Calculated properties

Compound	Symmetry	Method	Lowest zone-center optical phonon frequency (negative if imaginary) [cm-1]
SrCaAu2F8	I422	SevenNet-0 (machine-learned potential)	68.94